DFT results

We ran r2SCAN meta-GGA on a Te interstitial in zinc blende CdTe (net charge +2 e) (remark: metastable, as the same atoms form a lower defect) and found that its Te Bader charge (one atom, 4.0 Å from the defect center) is -0.57 e, its Cd Bader charge (one atom, 4.1 Å from the defect center) is 0.59 e, its Cd Bader charge (mean of 2 atoms, 4.2 Å from defect centre) is 0.60 e, its Te Bader charge (mean of 2 atoms, 4.5 Å from defect centre) is -0.56 e, its Cd Bader charge (one atom, 4.5 Å from the defect center) is 0.61 e and its Te Bader charge (one atom, 4.7 Å from the defect center) is -0.57 e.
When a defect pair of Te incorporated on the As sublattice and Si incorporated on the As sublattice in zinc blende GaAs (charge 0, atom: Te with 4 Ga at 2.66 to 2.71 Å, part of the defect) is calculated with r2SCAN meta-GGA, the ground-state Bader charge of Te is -0.49 e.